Computed values

Formula, Case, Theory, Remark, Result
monoclinic hafnium oxide, "N_i-N_i complex, charge +2, at a 3-fold site of O, C1 symmetry, local vibrational mode: the highest of 4, shared by the defect's N and N", HSE06 at r²SCAN's lattice, "its lab check passed, but had no case like this", harmonic wavenumber 1777 cm^-1
α-cristobalite SiO2(101) surface with 4.9 single silanol groups per nm², "band of the wag of CH2 bonded to two C (one mode per cell) at the reacting site after the step O-H* + Si(nPr)Cl3 → O-Si(nPr)Cl2* + HCl, 1.6 nm² cell", rev-vdW-DF2, such values missed their lab check in r2SCAN+rVV10; the product may have lower forms, harmonic wavenumber 1326 cm^-1
β-Si3N4(0001) with 6.0 NH2 and 6.0 NH per nm², "band of the bend of NH bonded to two Si (the 4th highest in wavenumber of 4 such; one mode per cell) at the reacting site after the step N-HfCl3* + NH3 → N-HfCl2(NH2)* + HCl (earlier: HfCl4 binds at N-H and loses Cl as HCl), 1.5 nm² cell", rev-vdW-DF2, "such values missed their lab check in r2SCAN+rVV10; the product may have lower forms; less sure, as it couples to atoms that were held", harmonic wavenumber 698 cm^-1
aluminum nitride, "Vac_N-H_i complex, charge 0, Cs symmetry, local vibrational mode: the 3rd highest of 3, a bend or wag of H across its bonds to Al and Al", r2SCAN meta-GGA, -, harmonic wavenumber 1065 cm^-1
otherwise hydrogen-covered silicon (110) face, "band of the bend of SiH bonded to three Si (6 modes per cell) at the reacting site before the step SiH2Cl* → SiH* + HCl(g) (at two bonded surface atoms (Si-SiH2Cl and Si-H)), 1.3 nm² cell", r²SCAN+rVV10, -, harmonic vibrational frequency (intensity-weighted average) 631 cm^-1; harmonic frequency of the deuterated isotopologue (D replacing H) 472 cm^-1
amorphous Al2O3 with 7.2 F per nm², "band of the antisymmetric Al-F stretch of F bonded to two Al (mixed with the motion of the slab's own bonds; one mode per cell), 1.1 nm² cell", GGA-PBEsol, "such values missed their lab check in r2SCAN+rVV10; one small patch, and a learned potential made the glass; less sure, as it couples to atoms that were held", harmonic wavenumber 561 cm^-1
Si0.5Ge0.5(100)-(2×1):H (one H bonded to each dimer atom), "band of the bend of GeH bonded to two Ge and Si (2 modes per cell) at the reacting site after the step Si-H* + Hf(NMe2)4 → Si-Hf(NMe2)3* + HNMe2, 1.2 nm² cell", GGA-PBEsol, one random arrangement of the alloy; the product may have lower forms, harmonic vibrational frequency (intensity-weighted average) 550 cm^-1
2H-tungsten diselenide, "N_Se-Ta_W complex, 2H polytype, at the measured lattice, charge -1, Cs symmetry, local vibrational mode: the 3rd highest of 4", RPBE, -, harmonic wavenumber 536 cm^-1
clean Ru(0001), "gain peak (mostly the C-H stretch of CH3 bonded to N; the 4th highest in wavenumber of 4 such) in the infrared difference spectrum (after less before, reacting groups only, field normal to the surface, 20 cm-1 line width) of the step Hf(NMe2)4 → Hf(NMe2)3* + NMe2*, 1.0 nm² cell", r²SCAN+rVV10, such values missed their lab check in r2SCAN+rVV10; the product may have lower forms, harmonic wavenumber 2784 cm^-1
germanium, "N_Ge-H_i complex, at the measured lattice, charge 0, C3v symmetry, local vibrational mode: the highest of 4, mainly a stretch of N-H", GGA-PBEsol, "rough, as the stretch pulls hard on its neighbours", harmonic wavenumber for a supercell of 64 lattice sites with single-k-point sampling 2595 cm^-1